With r2SCAN+rVV10, we obtain for C18H8B2N4S4 (#2) a per-atom electron population of the occupied N(2p) states of 3.4, an occupied N 2p band centre relative to the VBM of -3.92 eV, a per-atom electron population of the occupied S(3p) states of 4.0 and an occupied S 3p band centre relative to the VBM of -2.97 eV.

With r²SCAN, we obtain for 121Sb Mössbauer spectroscopy of Pt3Ga2Sb (#63) a Sb Mössbauer isomer shift with respect to InSb of 0.42 mm/s, a quadrupole coupling eQV_zz at the Sb site of 1.41 mm/s, an electric field gradient Vzz at Sb of -3.22 ×10²¹ V/m² and a ηQ(Sb) of 0.95.

With r2SCAN+rVV10, we obtain for C17H14O (P-1) an electric field gradient Vzz at O of -17.6 ×10²¹ V/m², a ηQ(O) of 0.32, a modulus of the oxygen nuclear quadrupole coupling e²Qq/h of 10.9 MHz and a max. NQR freq. (O) of 3.21 MHz.

Calculations on VPt6Sn (#123) with r²SCAN yield a compression modulus of 234 GPa.

Calculations on La2ScAgO (#123) with r²SCAN yield a modulus of the scandium nuclear quadrupole coupling e²Qq/h of 52.1 MHz, a max. NQR freq. (Sc) of 11.2 MHz, an electric field gradient Vzz at Ag of 6.42 ×10²¹ V/m², a ηQ(Ag) of 0.00, an electric field gradient Vzz at O of -2.57 ×10²¹ V/m² and a ηQ(O) of 0.00.

Calculations on Ba2Ge (#225) with HSE06 yield a calculated bandgap energy of 0.35 eV.

With r²SCAN, we obtain for CuSn2S4 (#227) a Fermi-level DOS projected onto Cu 3d orbitals (per eV per Cu atom) of 0.14, a Fermi-level DOS projected onto Sn 5s orbitals (per eV per Sn atom) of 0.48, a Fermi-level DOS projected onto Sn 5p orbitals (per eV per Sn atom) of 0.029 and a Fermi-level DOS projected onto S 3p orbitals (per eV per S atom) of 0.37.

With HSE06, we obtain for SrP6N12H4 (#42) a calculated bandgap energy of 6.02 eV.

With r2SCAN+rVV10, we obtain for Y8P3Te4Se (#166) a R at λ = 450 nm of 26 %, a R at λ = 550 nm of 25 %, a R at λ = 633 nm of 25 % and a R at λ = 650 nm of 26 %.

With r²SCAN, we obtain for Sc3Cu2In (P4/mmm) a Fermi-level DOS projected onto Sc 3d orbitals (per eV per Sc atom) of 0.89, a Fermi-level DOS projected onto Cu 3d orbitals (per eV per Cu atom) of 0.12, a Fermi-level DOS projected onto In 5s orbitals (per eV per In atom) of 0.023 and a Fermi-level DOS projected onto In 5p orbitals (per eV per In atom) of 0.28.

With r²SCAN, we obtain for Ti3Ta2Ge3 (#193) a free-carrier plasma energy without interband screening of 2.57 eV, a smallest eigenvalue of the unscreened plasma frequency tensor of 1.82 eV, a lowest plasmon frequency of 19.50 eV, a negative of the ratio of the real to the imaginary part of the permittivity at 633 nm of 0.03, an αs (opaque sample) of 44 % and a visible light transmittance of a 10 nm film of 24 %.

With r2SCAN+rVV10, we obtain for InSBr (#14) an average Bader volume of In of 15.8 Å³, an average Bader volume of S of 29.6 Å³ and an average Bader volume of Br of 34.3 Å³.

With r²SCAN, we obtain for Ca2MnIr4Si3 (#115) a maximum integrated spin magnetization within an atomic sphere of 3.52 μ_B.

Calculations on Ba4BiP2 (I-42d) with r2SCAN+rVV10 yield a V/N of 36.0 Å^3/atom.

Calculations on Zr3Cu9Al2 (Immm) with r²SCAN yield a CIE L* of 79, an a* coordinate in CIELAB color space of 2, a colour coordinate b* of 5 and a C*ab of 6.

With r²SCAN, we obtain for Sr2Ag2In (#15) a free-carrier plasma energy without interband screening of 2.94 eV, a smallest eigenvalue of the unscreened plasma frequency tensor of 2.62 eV, a lowest plasmon frequency of 8.70 eV, a negative of the ratio of the real to the imaginary part of the permittivity at 633 nm of 0.81, an αs (opaque sample) of 34 % and a visible light transmittance of a 10 nm film of 37 %.

With r2SCAN+U, we obtain for Ca2MnAsO6 (#11) a compression modulus of 163 GPa.

Calculations on TlFeS2 (#12) with r²SCAN yield a maximum integrated spin magnetization within an atomic sphere of 3.18 μ_B. As measured, TlFeS2 (C2/m) has an ordered moment of 1.85 μB (for Fe, moment perpendicular to chain).

Calculations on Cs2AgCuBr4 (Fddd) with r2SCAN+rVV10 yield a per-atom electron population of the occupied Cs(5p) states of 6.0, an occupied Cs 5p band centre relative to the VBM of -8.44 eV, a per-atom electron population of the occupied Ag(4d) states of 9.9, an occupied Ag 4d band centre relative to the VBM of -3.21 eV, a per-atom electron population of the occupied Cu(3d) states of 9.9 and an occupied Cu 3d band centre relative to the VBM of -0.54 eV.

With r²SCAN, we obtain for W2Co (#140) a CIE L* of 80, an a* coordinate in CIELAB color space of 1, a colour coordinate b* of 2 and a C*ab of 2.

Calculations on SrMgIr (Pnma) with r²SCAN yield an ε2^inter(0.5 eV) of 49, an ε2^inter(0.75 eV) of 23, an ε2^inter(1 eV) of 23, an ε2^inter(1.25 eV) of 24, an ε2^inter(1.5 eV) of 20 and an ε2^inter(2 eV) of 16.

Calculations on YPt2Zn2 (#11) with r²SCAN yield an electric field gradient Vzz at Y of -6.57 ×10²¹ V/m² and a ηQ(Y) of 0.67.

With r²SCAN, we obtain for Ca3Cd2In (#65) an ε2^inter(3 eV) of 6.4 and an ε2^inter(5 eV) of 3.2.

Calculations on Ag2Sc2PaS6 (#12) with r²SCAN yield a formation enthalpy of -1.53 eV atom⁻¹.